Computed values

Crystal	Symmetry	Case	Theory	Remark	Defect-induced change in the 3d binding energy of one zirconium atom 3.4 Å from the center of the defect (initial-state model, relative to the perfect crystal) [eV]	Zr 3d core-electron binding energy shift ΔCEBE referenced to defect-free bulk (initial-state model, mean of 2 atoms at a distance of 3.5 Å from the defect centre) [eV]	Initial-state Zr 3d BE shift vs. pristine bulk (one atom at 3.6 Å from the defect center, lower-valued of 2 distinct environments there) [eV]	Initial-state Zr 3d core-level binding energy shift relative to the pristine crystal for an atom 3.6 Å from the defect center (higher value of 2 inequivalent site types at that distance) [eV]	Defect-induced change in the 4f binding energy of one hafnium atom 3.6 Å from the center of the defect (initial-state model, relative to the perfect crystal) [eV]	Defect-induced change in the 4f binding energy of one hafnium atom 3.7 Å from the center of the defect (initial-state model, relative to the perfect crystal) [eV]
HfZrO4	Pc, #7	Sb_Hf, polar orthorhombic phase, alternating Hf/Zr (001) layers, charge state -1	DFT (r2SCAN)	such values missed their lab check, which had only other elements	-0.14	-0.16	-0.21	-0.09	-0.29	-0.28